Computed values

r²SCAN+rVV10 run on rhombohedral W2TaSe4S2 (R3m, no. 160) finished: log moment slope with log volume = 0.86, hydrostatic bulk modulus = 40.9 GPa